Calculated properties

[WC] CaLa2Pd2 [P4/mbm], (100) surface, 11.9 Å film: density of states within about 0.2 eV of the Fermi level = 0.970 states/eV per atom